Simulation summary

Calculations on a Si atom (bonded to 3 N at 1.73 to 1.80 Å; 1.7 Å from the defect's centre; 4.5 Å into the amorphous Si3N4 from the interface at the Ga face (0001) of GaN) at an N vacancy (charge 0; spin moment 1 μB; 3.4 Å into the amorphous Si3N4 from the interface at the Ga face (0001) of GaN) in a stack of slab of GaN with Si<sub>3</sub>N<sub>4</sub>-covered polar faces with r2SCAN ΔSCF on HSE06 geometries (remark: atoms' shifts narrowly missed their lab check; one small model of the interface; the mean of any spin-split line; the frozen core made Si's shifts 12% too large in test molecules) yield an E<sub>B</sub> − ⟨E<sub>B</sub>⟩ for Si 2p (average taken inside the amorphous Si<sub>3</sub>N<sub>4</sub> without the defect) of -0.84 eV.
Calculations on wurtzite Al0.67Sc0.33N with Y on 16.7% of the cation sites ((0001) film at -1% biaxial strain, one quasi-random Al24Sc16Y8N48 cell, uniform polarization reversal through the layered hexagonal structure) with r2SCAN+rVV10 yield a V<sub>TS</sub> per cation of 23.00 Å^3, an axial ratio c/a at the transition state of 1.388 and a calculated E<sub>gap</sub> (at the transition state) of 1.4 eV.
Calculations on TS-4 in the aqueous HF<sub>2</sub>⁻ etching of silicon nitride, modelled as Si-N bond cleavage in the SiF<sub>3</sub>-N(SiH<sub>3</sub>)<sub>2</sub> cluster (2 further explicit waters, etchant at 1 mol/L, associative path; at this point: Si-N breaks) with B3LYP-D4/C-PCM yield a length of the Si–N bond to the leaving group of 3.221 angstrom and an imaginary-mode frequency ν<sub>i</sub> (magnitude) of 54 cm^-1.
With GGA-PBEsol, we obtain for a Na adatom on Rh(111) a shortest interatomic distance to Rh at the top of the lowest hopping barrier of 2.88 angstrom, a saddle-point height over the outermost atom of the clean surface, lowest-energy hopping path of 2.53 angstrom, a q<sub>Bader</sub> at the saddle point of the easiest hop of 0.83 e and an absolute Hirshfeld spin moment of the adatom at the saddle point of the easiest hop of 0.00 Bohr magnetons.